First-principles data

PBEsol on HSE06 geometries run on aluminium nitride, Hf_Al–Hf_Al, charge -1, spin 1/2, about Cs symmetry, nucleus: Al with 4 N at 1.77 to 1.90 Å, 3.32 Å from the atom with the most spin (remark: the isotropic part lacks core polarization) finished: isotropic hyperfine parameter a for ²⁷Al = 33.7 MHz, ²⁷Al anisotropic hyperfine constant b (A∥ = a + 2b) = 2.30 MHz